DFT results

We ran B3LYP-D4/C-PCM with no outer waters on [BaF(H2O)7]⁺ in aqueous solution (distorted dodecahedral, singlet) and found that its bond distance R(Ba–F) is 2.576 angstrom, its shortest barium–water bond length is 2.810 angstrom and its maximum Ba–O distance to coordinated water is 3.066 angstrom.